Compound; Symmetry; Case; Method; Remark; Result
trigonal BeCaSbH; P3m1; -; r²SCAN; -; calculated Eg (direct) 2.051 eV
orthorhombic HfSe3; Cmcm; biaxially strained by +0.5% in the (010) plane; HSE03; -; calculated Eg (direct) 1.062 eV
orthorhombic C2H4S2; Pna2_1; +0.75% [010]/[100] shear strain; B3LYP; doubtful: the cell may not be fully relaxed; calculated Eg (direct) 3.669 eV
monoclinic Zn2CaCs2S4; C2/m; -; HSE06; -; "calculated Eg (direct) 3.591 eV; hole eff. mass (directional harmonic avg.) 0.842 m₀"